Task: estimate the BEEF-vdW against the same mixture relaxed again result for Ni<sub>3</sub>SiH (R-3c) (compare: mixture).
Answer: E(compound) − E(competing-phase mixture) in BEEF-vdW 83 meV/atom

Q: What does BEEF-vdW against the same mixture relaxed again give for CaNbO<sub>3</sub> (Pnma) (compare: mixture)?
A: The E(compound) − E(competing-phase mixture) in BEEF-vdW is 62 meV/atom.

Q: What does BEEF-vdW against the same mixture relaxed again give for NH<sub>4</sub>WO<sub>3</sub> (P-4m2) (compare: mixture)?
A: The E(compound) − E(competing-phase mixture) in BEEF-vdW is 95 meV/atom.

Q: What does BEEF-vdW against the same mixture relaxed again give for Si<sub>13</sub>C<sub>12</sub>N (R3) (compare: mixture)?
A: The E(compound) − E(competing-phase mixture) in BEEF-vdW is 45 meV/atom.

Task: estimate the BEEF-vdW against the same mixture relaxed again result for Cs<sub>7</sub>Rb<sub>2</sub>AuO (Cmcm) (compare: mixture).
Answer: E(compound) − E(competing-phase mixture) in BEEF-vdW 41 meV/atom

Task: estimate the BEEF-vdW against the same mixture relaxed again result for Li2CuTaTe4 (P-42m) (compare: mixture).
Answer: E(compound) − E(competing-phase mixture) in BEEF-vdW 22 meV/atom